Ba$_2$O$_6$SbTa (#123) / PBE / E$_{form}$ -2.47 eV atom⁻¹